DFT results

Task: estimate the r²SCAN result for LiCaMnH8 [I-4].
Answer: average volume per atom 8.3 A^3/atom